DFT results

Sc2TeS [R3m] by HSE06 => computed band gap 0.00 eV
AgPdPtO4 [Imma, no. 74] by r²SCAN shifted to the HSE06 gap => computed offset of the absorption onset above the band gap 0.34 eV, direct absorption edge (α = 10 μm⁻¹) 2.10 eV, ideal solar cell efficiency η (thickness L = 0.5 μm, direct absorption) 19.1 %
MgScVO4 [C2/m] by HSE06 => computed Eg (direct) 3.12 eV
Cr3Rh13 [Amm2, no. 38] by r2SCAN => V/N 13.6 Å³/atom
DyPdSn [Pnma, no. 62] by r2SCAN => real dielectric function ε1(633 nm) 0.33, optical dielectric constant (imaginary part, 633 nm) 14
CoIrTe4 [P2/m, no. 10] by r²SCAN+rVV10 => intraband plasma frequency 4.21 eV, square root of the mean-square Fermi velocity 5.64 ×10⁵ m/s, product of resistivity and mean free path 16.8 ×10⁻¹⁶ Ω m², minimum plasma energy ħω_p 3.14 eV, ωp,max 4.80 eV, ρ0λ along the best axis 12.9 ×10⁻¹⁶ Ω m²
MgBi2 [C2/m, no. 12] by r²SCAN+rVV10 => density of states at the Fermi energy 0.40 per eV per atom
Sc2Ni5B4 [C2] by r2SCAN => real dielectric function ε1(633 nm) -2.1, optical dielectric constant (imaginary part, 633 nm) 21
Nb3CuC [Cmcm, no. 63] by r2SCAN => real dielectric function ε1(633 nm) 0.62, optical dielectric constant (imaginary part, 633 nm) 26
Ni2Pt7 [P-31m, no. 162] by r2SCAN => density of states at the Fermi energy 0.65 per eV per atom
Mg3CdI8 [R-3m] by r²SCAN+rVV10 => ΔHf -1.09 eV atom⁻¹
lead oxalate [P-1, no. 2] by r²SCAN+rVV10 => ratio of bulk to shear moduli (K/G) 2.15, speed of sound (longitudinal) 3.09 km/s, shear wave velocity 1.65 km/s, average sound velocity 1.85 km/s, θ_Debye 235 K, theoretical minimum κL 0.65 W m-1 K-1
CsCuNiF5 [Imma, no. 74] by r²SCAN+U => average electron effective mass 2.70 m_e
manganese(II) arsenate [P2_1/c, no. 14] by r²SCAN+U => avg. Bader vol. (Mn) 11.1 Å^3, avg. Bader vol. (As) 7.6 Å^3, avg. Bader vol. (O) 15.2 Å^3
AcVO4 [I4_1/amd, no. 141] by r2SCAN => distance between the nearest vanadium and oxygen atoms 1.71 Å, distance between the nearest actinium and oxygen atoms 2.56 Å
Na2MgIn [F-43m] by r2SCAN => ΔHf -0.12 eV atom⁻¹